compound  symmetry  system  functional  mean outward NN displacement Δr around the defect [Å]  maximum change in position of a host atom [Å]
CoPt₆Ni₅  P4/mmm, #123  neutral vacancy on the cobalt sublattice (VCo), 48-atom cell  PBEsol  -0.018  0.038
CaFeOSe  P2₁, #4  neutral vacancy on the selenium sublattice (VSe), 32-atom cell  HSE06  -0.362  0.398
La₃ScSn₁₂  P4/mmm, #123  neutral vacancy on the tin sublattice (VSn) (site 3 of 5), 32-atom cell  r2SCAN  -0.040  0.188
HfMoGe  P31m  neutral Ge vacancy (next to 3 Hf and 6 Mo), 27-atom cell  r2SCAN  -0.194  0.891
WMo₃S₃Te₅  Pm, #6  neutral sulfur on the tellurium site (STe) (site 2 of 5), 24-atom cell  r²SCAN+rVV10  -0.077  0.084
Zn₂In₃AlO₈  R3̄m, #166  neutral vacancy on the zinc sublattice (VZn), 28-atom cell  HSE06  0.167  0.205
Ta₅Nb₃C₈  P4/mmm, #123  neutral vacancy on the carbon sublattice (VC) (site 4 of 4), 32-atom cell  r2SCAN  0.071  0.072
Hf₃Cu₄Si₂  P6̄2m, #189  neutral vacancy on the silicon sublattice (VSi), 27-atom cell  r2SCAN  0.040  0.043